Computed values

Calculations on the reaction O-Si(OMe)3* + H2O → O-Si(OH)(OMe)2* + MeOH (co-reactant's ligand exchange; following O-H* + Si(OMe)4 → O-Si(OMe)3* + MeOH; the grafted Si is bonded to one O of the surface) on hydroxylated α-cristobalite SiO2(101) (single silanols, 4.9 OH/nm²) (periodic cell with a 1.63 nm² cross section) with HSE06-D3(BJ)//r²SCAN+rVV10 (remark: r2SCAN+rVV10 missed its lab check on barriers; a higher saddle may lie on the way) yield an activation barrier (from the adsorbed state) of 1.36 eV, a transition-state energy (relative to the separated reactants) of 0.60 eV and a reverse barrier (from the adsorbed products) of 1.02 eV.
Calculations on the etch step (*Si)(*SiF)2SiF + F2(g) → (*Si)(*SiF)SiF2 + *SiF2 (F2 breaking the Si-Si chain bond) on F-Si(110) surface with each top Si atom singly terminated (periodic slab with a lateral area of 1.25 nm²) with HSE06-D3(BJ)//r²SCAN+rVV10 with a ωB97M-V cluster correction (remark: r2SCAN+rVV10 missed its lab check on barriers; a lower path may exist; for an etchant aimed at that atom, though a free one may go elsewhere) yield an activation barrier (from the adsorbed state) of 0.42 eV, a transition-state energy (relative to the separated reactants) of 0.33 eV and an overall barrier (largest rise from any state to a later one) of 0.42 eV.
With HSE06-D3(BJ)//r²SCAN+rVV10, we obtain for the etch step (*Ge)2(*GeBr)GeBr + H2O(g) → (*Ge)2GeBr(OH) + *GeHBr (H2O breaking the Ge-Ge dimer bond) on germanium (100) surface in the 2×1 reconstruction with one bromine atom at each end of every dimer (periodic slab with a lateral area of 1.28 nm²) (remark: r2SCAN+rVV10 missed its lab check on barriers) an activation barrier (from the adsorbed state) of 1.89 eV, a transition-state energy (relative to the separated reactants) of 1.46 eV, a reverse barrier of 0.31 eV and an overall barrier (largest rise from any state to a later one) of 1.89 eV.